{"formula": "RbYCdN2", "sg": "P222", "case": "+1.2% biaxial strain in the (100) plane", "xc": "vdW-DF", "calculated band gap [eV]": 0.3}
{"formula": "Mg₄TiSiO₈", "sg": "P3m1, #156", "xc": "GGA-PBEsol", "calculated band gap [eV]": 4.5}
{"formula": "Si₂GeC", "sg": "P-4m2, #115", "case": "+0.8% uniaxial strain parallel to [110]", "xc": "rSCAN", "calculated band gap [eV]": 0.0}
{"formula": "Ge3Sn3N8", "sg": "R3", "xc": "GGA-PBE", "calculated band gap [eV]": 0.5}